{"compound": "hexagonal BeO (10-10)/tetragonal Bi2OS2 (001) heterostructure", "method": "r²SCAN+rVV10 with HSE06 band edges", "valence band offset E_v(film) − E_v(substrate) [eV]": -2.94, "conduction band offset E_c(film) − E_c(substrate) [eV]": 5.99}
{"compound": "orthorhombic Cd2GeAs4 (100)/trigonal SnSe2 (0001) heterostructure", "method": "r²SCAN+rVV10 with HSE06 band edges", "valence band offset E_v(film) − E_v(substrate) [eV]": 0.71, "conduction band offset E_c(film) − E_c(substrate) [eV]": 0.19}
{"compound": "R-3m Bi2Te2Se(0001) on P21/m HfSe3(001)", "method": "r²SCAN+rVV10 with HSE06 band edges", "remark": "this method missed its lab check", "valence band offset E_v(film) − E_v(substrate) [eV]": 0.28, "conduction band offset E_c(film) − E_c(substrate) [eV]": -0.29}
{"compound": "pyrochlore La2Sn2O7 (100)/tetragonal CaMoO4 (001) heterostructure", "method": "r²SCAN+rVV10 with HSE06 band edges", "valence band offset E_v(film) − E_v(substrate) [eV]": -0.74, "conduction band offset E_c(film) − E_c(substrate) [eV]": -1.11}